r2SCAN+U gives Ba3Fe2PtO9 in No. 164 a maximum local spin magnetic moment μ_spin within a sphere of 3.82 μB.
r²SCAN predicts that Cr2Rh2N in No. 166 has a maximum local spin magnetic moment μ_spin within a sphere of 1.87 μB.
r²SCAN predicts that ScCoRhSn in No. 216 has a maximum local spin magnetic moment μ_spin within a sphere of 1.53 μB.
r²SCAN gives NbCoGa2 in P4/mmm a maximum local spin magnetic moment μ_spin within a sphere of 0.89 μB.